{"formula": "Pd₂Hf", "sg": "Fddd, orthorhombic", "xc": "PBEsol", "λ": 0.124, "conduction-electron mean free path at room temperature [nm]": 21.16}
{"formula": "Au₂K₂Se₃S", "sg": "Amm2, orthorhombic", "xc": "PET-OMat-S (machine-learned potential)", "bulk elastic modulus [GPa]": 21}